Simulation summary

At the HSE06 hybrid DFT level, the (010) facet of AuSnSbTe₃ [P2₁/m, no. 11] (8.6 Å thick film) shows a calculated direct gap E_g,dir of 1.084 eV.
According to EV93, RbCl₂F [P4/mmm, no. 123] has a calculated direct gap E_g,dir of 2.911 eV.
At the HSE06 hybrid DFT level, a 2D slab of ScGeBiTe₄ [R3m, no. 160] (1 monolayer) shows a calculated direct gap E_g,dir of 1.292 eV.
At the DFT-LDA level, a 2D slab of In₃Ga₃STe₅ [Cm, no. 8] (thickness of 2 layers) shows a calculated direct gap E_g,dir of 0.879 eV.
According to TASK, a 2D slab of SbSe₂ [C2/m, no. 12] (thickness of 4 layers) has a calculated direct gap E_g,dir of 1.702 eV.
At the r2SCAN meta-GGA level, YbBr₂ [Pbca, no. 61] shows a calculated direct gap E_g,dir of 1.075 eV.
At the rev-vdW-DF2 level, a sheet of Sb6S4Te5 [C2/m] (1 layer) shows a calculated direct gap E_g,dir of 0.883 eV.
At the HISS level, a 2D slab of ordered In₀.₅Ga₀.₅Se₀.₇₅Te₀.₂₅ [Pm, no. 6] (thickness of 3 layers) shows a calculated direct gap E_g,dir of 1.668 eV.
At the r2SCAN meta-GGA level, the (100) surface of BeZn3S4 [I-42m] (13.1 Å film) shows a calculated direct gap E_g,dir of 1.808 eV.
At the HSE12s level, the (112̄0) facet of KPF₆ [R3̄, no. 148] (14.6 Å thick film) shows a calculated direct gap E_g,dir of 10.49 eV.
At the DFT (PBEsol) level, PdSeI₂ [P1̄, no. 2] (remark: doubtful: the gap is so narrow that the bands may be crossed or inverted) shows a calculated direct gap E_g,dir of 0.361 eV.
At the HSEsol level, the (100) facet of CaTiF₆ [C2/m, no. 12] (4.1 Å thick film) shows a calculated direct gap E_g,dir of 6.830 eV.
At the r²SCAN+D3(BJ)+SOC level, the (110) facet of ordered Sn₀.₂₅Ge₀.₇₅ [I4̄2d, no. 122] (slab thickness 4.2 Å, H-passivated) shows a calculated direct gap E_g,dir of 2.237 eV.
According to mBEEF, Al2O3 [P21/c] has a calculated direct gap E_g,dir of 5.454 eV. Experiment gives Al2O3 (α, R-3c) a band gap of 8.7 eV (single crystal).
According to HSE06 hybrid DFT, the (100) facet of InGa₂As₂Sb [Imm2, no. 44] (4.2 Å thick film) has a calculated direct gap E_g,dir of 1.993 eV.
According to HSE06 hybrid DFT, the (100) facet of FrCuO [Cmcm, no. 63] (15.2 Å thick film) has a calculated direct gap E_g,dir of 1.638 eV.